{"formula": "Pt3S2Se2Te2", "sg": "Cm, #8", "case": "(010)-oriented surface, 3.8 Å film", "xc": "GGA-PBEsol", "surface formation energy [J/m^2]": 0.51}
{"formula": "Eu2Mg4SiGe3", "sg": "Amm2, #38", "xc": "GGA-PBEsol", "average volume per atom [Å^3/atom]": 21.5}
{"formula": "Sr2SiO4 (distrontium silicate)", "sg": "Fddd, #70", "case": "(001)-oriented surface, 16.1 Å film", "xc": "r²SCAN", "surface formation energy [J/m^2]": 0.81}
{"formula": "Ti2PdCu2Zn2 intermetallic", "sg": "R-3m, #166", "case": "(10-11)-oriented surface, 3.6 Å film", "xc": "HISS", "D(E) averaged from about 0.2 eV below to about 0.2 eV above E_F [states/eV per atom]": 0.370, "spin polarization around the Fermi energy [%]": -6.69, "highest spin moment of any atom [Bohr magnetons]": 1.181}
{"formula": "In4P3As", "sg": "I212121, #24", "case": "Ge substitutional on As (GeAs), 1 in 4", "xc": "r²SCAN", "ΔE_sub [eV]": 1.59}
{"formula": "MgHfZn11", "sg": "P-1", "xc": "MS-PBEl", "D(E) averaged from about 0.4 eV below to about 0.4 eV above E_F [states/eV per atom]": 0.221}
{"formula": "Hf2TaNb3W2Si4", "sg": "Pm, #6", "xc": "r²SCAN", "heat of formation [eV/atom]": -0.53}
{"formula": "ScTi2Co3 intermetallic", "sg": "P4/mmm, #123", "case": "(101)-oriented surface, 11.3 Å film", "xc": "GGA-PBEsol", "D(E) averaged from about 0.2 eV below to about 0.2 eV above E_F [states/eV per atom]": 0.822, "spin polarization around the Fermi energy [%]": 10.90, "highest spin moment of any atom [Bohr magnetons]": 0.593}
{"formula": "Cu2CdSiS2Se2", "sg": "C2, #5", "case": "Sb substitutional on Cd (SbCd), 1 in 4", "xc": "GGA-PBEsol", "remark": "doubtful", "net μ_spin per cell [Bohr magnetons]": 0.112, "highest spin moment of any atom [Bohr magnetons]": 0.030}
{"formula": "lithium copper arsenide Li2CuAs", "sg": "P-3m1, #164", "xc": "r²SCAN", "D(E) averaged from about 0.4 eV below to about 0.4 eV above E_F [states/eV per atom]": 0.062}
{"formula": "Co3Zn intermetallic", "sg": "R-3m, #166", "xc": "r²SCAN", "average volume per atom [Å^3/atom]": 11.4}
{"formula": "AgAuCl4", "case": "neutral Cl vacancy (2-fold site) in a sheet, 36-atom cell", "xc": "r²SCAN", "net μ_spin per cell [Bohr magnetons]": 1, "highest spin moment of any atom [Bohr magnetons]": 0.363}
{"formula": "In4GeS3", "sg": "Pmmn, #59", "case": "(100)-oriented surface, 8.3 Å film", "xc": "LDA", "D(E) averaged from about 0.2 eV below to about 0.2 eV above E_F [states/eV per atom]": 0.495}
{"formula": "YCo3Cu2 intermetallic", "sg": "P6/mmm, #191", "xc": "PBEsol+DMFT", "largest screened d-shell local moment in the paramagnetic phase [Bohr magnetons]": 0.856, "max. d-shell μ_inst [Bohr magnetons]": 1.602}
{"formula": "CrCo2Zn2 intermetallic", "sg": "I4/mmm, #139", "case": "Ti substitutional on Cr (TiCr), 1 in 5", "xc": "GGA-PBEsol", "D(E) averaged from about 0.4 eV below to about 0.4 eV above E_F [states/eV per atom]": 0.741}
{"formula": "CrRh2Te4", "sg": "C2/m", "case": "(001) surface, 11.8 Å film", "xc": "HISS", "workfunction [eV]": 5.07}
{"formula": "Ti3CN2", "sg": "Cmcm, #63", "case": "(001)-oriented surface, 8.5 Å film", "xc": "GGA-PBEsol", "surface formation energy [J/m^2]": 1.58}
{"formula": "Bi2SbSe3", "sg": "P-3m1", "case": "Sn substituting for Bi (site 2 of 2), 1 in 12", "xc": "r²SCAN+D3(BJ)", "ΔE_sub [eV]": 0.06}
{"formula": "CuIrPt2Ni4Al8", "sg": "C2/m", "xc": "r²SCAN", "D(E) averaged from about 0.4 eV below to about 0.4 eV above E_F [states/eV per atom]": 0.395, "ΔE_mix vs. R-3m IrPtNi2Al4 and R-3m CuPtNi2Al4 [meV per atom]": 2.018}
{"formula": "CsLiPbSe2", "case": "(001) film, about 10 Å thick (on the ordered crystal's own axes), with Rb for the outermost Cs", "xc": "r²SCAN", "electron affinity (EA) [eV]": 2.42}
{"formula": "Y3Ir2NiAl3 intermetallic", "sg": "P31m, #157", "case": "neutral Al interstitial (Al_{i}), 27-atom cell, from the pure elements", "xc": "GGA-PBEsol", "defect formation enthalpy ΔH_f [eV]": 2.26}
{"formula": "ZrAu intermetallic", "sg": "P4/nmm, #129", "case": "In substitutional on Au (InAu), 1 in 16", "xc": "r²SCAN+SOC", "D(E) averaged from about 0.4 eV below to about 0.4 eV above E_F [states/eV per atom]": 0.498}
{"formula": "zircon-type ytterbium vanadate", "case": "(100)-oriented surface, 7.0 Å film", "xc": "r²SCAN", "remark": "doubtful", "valence band maximum below the vacuum level [eV]": 7.38}
{"formula": "TiMo3", "sg": "Fm-3m", "xc": "MN15-L", "D(E) averaged from about 0.4 eV below to about 0.4 eV above E_F [states/eV per atom]": 0.777}